Computed values

formula & case & method & shortest Mo–Mo bond [angstrom] & largest bond length d(Mo–Mo) [angstrom] & substrate–adsorbate bond distance d(Mo–C) [angstrom] & substrate–adsorbate bond distance d(Mo–O) [angstrom] \\
\hline
adsorbate-free Mo(110) & surface Mo atom (bonded to 10 Mo, and to C and O of the adsorbate; 0.1 Å above the adsorbate-free surface's top heavy atom) beside intact adsorbed tBuCOOH, coverage 0.89 per nm² & r2SCAN+rVV10 & 2.69 & 3.22 & 2.17 & 2.32 \\